DFT results

formula  space group  case  theory  remark  highest-frequency Γ mode without LO–TO splitting [cm-1]
TiPd7 intermetallic  I4/mmm, No. 139  -  r2SCAN  without LO-TO splitting  223
barium tin lead oxide (Ba2SnPbO6)  C2/m, No. 12  -  HSE06  without LO-TO splitting  717
titanium vanadium palladium silicide (TiVPd2Si4)  P4/mmm, No. 123  -  PET-OMat-S (machine-learned potential)  without LO-TO splitting  315
SrTaP2O8  C2/m, No. 12  in the unit cell of SrVP2O8  r2SCAN  without LO-TO splitting  1221